Cs3VCl6 in P21/c was studied in r2SCAN+U+rVV10, where its mean Bader charge on cesium atoms equals 0.87 e, its mean Bader charge on vanadium atoms equals 1.81 e and its mean Bader charge on chlorine atoms equals -0.74 e.
Within r2SCAN+rVV10, C7H9NO in Pc is found to have a mean Bader charge on carbon atoms of 0.11 e, a mean Bader charge on hydrogen atoms of 0.19 e, a mean Bader charge on oxygen atoms of -1.23 e and a mean Bader charge on nitrogen atoms of -1.22 e.
Within r2SCAN, PbCuScSe$_{3}$ (lead copper scandium selenide) in No. 63 is found to have a mean Bader charge on lead atoms of 1.06 e, a mean Bader charge on copper atoms of 0.32 e, a mean Bader charge on scandium atoms of 1.78 e and a mean Bader charge on selenium atoms of -1.05 e.
the Co-Pt compound Co$_{5}$Pt in No. 123 was studied in r2SCAN, where its mean Bader charge on cobalt atoms equals 0.11 e and its mean Bader charge on platinum atoms equals -0.53 e.
Mn$_{2}$(SO$_{4}$)(OH)$_{2}$ in No. 15 was studied in r2SCAN+U, where its mean Bader charge on manganese atoms equals 1.59 e, its mean Bader charge on hydrogen atoms equals 0.61 e, its mean Bader charge on sulfur atoms equals 4.07 e and its mean Bader charge on oxygen atoms equals -1.41 e.
the Y-Zr-Cu compound YZrCu$_{3}$ in No. 63 was studied in r2SCAN, where its mean Bader charge on yttrium atoms equals 1.67 e, its mean Bader charge on zirconium atoms equals 1.30 e and its mean Bader charge on copper atoms equals -0.99 e.
SnNbSe$_{2}$ (tin niobium selenide) in No. 187 was studied in r2SCAN, where its mean Bader charge on tin atoms equals 0.35 e, its mean Bader charge on niobium atoms equals 1.39 e and its mean Bader charge on selenium atoms equals -0.87 e.
Cs$_{2}$KCd$_{2}$Br$_{7}$ (cesium potassium cadmium bromide) in No. 139 was studied in r2SCAN+rVV10, where its mean Bader charge on cesium atoms equals 0.85 e, its mean Bader charge on potassium atoms equals 0.90 e, its mean Bader charge on cadmium atoms equals 1.09 e and its mean Bader charge on bromine atoms equals -0.68 e.
Within r2SCAN, K$_{2}$Cd$_{2}$O$_{3}$ (potassium cadmium oxide) in No. 14 is found to have a mean Bader charge on potassium atoms of 0.81 e, a mean Bader charge on cadmium atoms of 1.12 e and a mean Bader charge on oxygen atoms of -1.29 e.
Cu$_{12}$Sb$_{3}$AsS$_{16}$ in No. 38 was studied in r2SCAN, where its mean Bader charge on copper atoms equals 0.56 e, its mean Bader charge on antimony atoms equals 1.45 e, its mean Bader charge on arsenic atoms equals 0.97 e and its mean Bader charge on sulfur atoms equals -0.75 e.
Mg2Al3CrS8 in R-3m was studied in r2SCAN, where its mean Bader charge on magnesium atoms equals 1.68 e, its mean Bader charge on aluminum atoms equals 2.37 e, its mean Bader charge on chromium atoms equals 1.44 e and its mean Bader charge on sulfur atoms equals -1.49 e.
Hg$_{2}$AsCl in No. 51 was studied in r2SCAN+rVV10, where its mean Bader charge on mercury atoms equals 0.35 e, its mean Bader charge on arsenic atoms equals -0.07 e and its mean Bader charge on chlorine atoms equals -0.63 e.
Within r2SCAN+rVV10, K$_{3}$AtBr$_{2}$ in No. 164 is found to have a mean Bader charge on potassium atoms of 0.83 e, a mean Bader charge on astatine atoms of -0.80 e and a mean Bader charge on bromine atoms of -0.84 e.
Ba$_{2}$CoF$_{6}$ (barium cobalt fluoride) in No. 2 was studied in r2SCAN+U, where its mean Bader charge on barium atoms equals 1.72 e, its mean Bader charge on cobalt atoms equals 1.52 e and its mean Bader charge on fluorine atoms equals -0.83 e.
Zr$_{5}$GeBi$_{2}$ in No. 55 was studied in r2SCAN, where its mean Bader charge on zirconium atoms equals 1.06 e, its mean Bader charge on germanium atoms equals -1.90 e and its mean Bader charge on bismuth atoms equals -1.69 e.
Within r2SCAN, the Na-Ce-Sn compound NaCeSn in No. 194 is found to have a mean Bader charge on sodium atoms of 0.75 e, a mean Bader charge on cerium atoms of 1.27 e and a mean Bader charge on tin atoms of -2.02 e.
Sr$_{2}$VCl$_{6}$ (strontium vanadium chloride) in No. 14 was studied in r2SCAN+U+rVV10, where its mean Bader charge on strontium atoms equals 1.64 e, its mean Bader charge on vanadium atoms equals 1.43 e and its mean Bader charge on chlorine atoms equals -0.79 e.
Within r2SCAN, the Ni-Ir compound NiIr$_{3}$ in No. 166 is found to have a mean Bader charge on nickel atoms of 0.29 e and a mean Bader charge on iridium atoms of -0.10 e.
Within r2SCAN, NaAlSi$_{3}$O$_{8}$ in No. 2 is found to have a mean Bader charge on sodium atoms of 0.91 e, a mean Bader charge on aluminum atoms of 2.58 e, a mean Bader charge on silicon atoms of 3.35 e and a mean Bader charge on oxygen atoms of -1.69 e.
Within r2SCAN, Na$_{4}$Np$_{3}$VS$_{8}$ (sodium neptunium vanadium sulfide) in No. 166 is found to have a mean Bader charge on sodium atoms of 0.86 e, a mean Bader charge on neptunium atoms of 1.93 e, a mean Bader charge on vanadium atoms of 1.34 e and a mean Bader charge on sulfur atoms of -1.32 e.
KTe3O6F in R-3 was studied in r2SCAN, where its mean Bader charge on potassium atoms equals 0.89 e, its mean Bader charge on tellurium atoms equals 2.43 e, its mean Bader charge on oxygen atoms equals -1.23 e and its mean Bader charge on fluorine atoms equals -0.80 e.
Within r2SCAN, Hf3NiPd3As4 in Pm is found to have a mean Bader charge on hafnium atoms of 1.73 e, a mean Bader charge on nickel atoms of -0.09 e, a mean Bader charge on palladium atoms of -0.53 e and a mean Bader charge on arsenic atoms of -0.87 e.
CaPaF$_{6}$ (calcium protactinium fluoride) in No. 225 was studied in r2SCAN, where its mean Bader charge on calcium atoms equals 1.72 e, its mean Bader charge on protactinium atoms equals 2.93 e and its mean Bader charge on fluorine atoms equals -0.77 e.
Within r2SCAN, AmZrO$_{3}$ (americium zirconium oxide) in No. 62 is found to have a mean Bader charge on americium atoms of 1.63 e, a mean Bader charge on zirconium atoms of 2.57 e and a mean Bader charge on oxygen atoms of -1.40 e.